amine-functionalized monoclinic HfO2(001) bearing 3.8 bridging NH2 and 3.8 bridging OH groups per square nanometer, reaction HfCl4 → HfCl3* + Cl*, 1.06 nm² cell; r²SCAN+rVV10 (remark: not checked against measurements; the slab has a lower form); reaction energy (from the separated reactants to the adsorbed products): -1.78 eV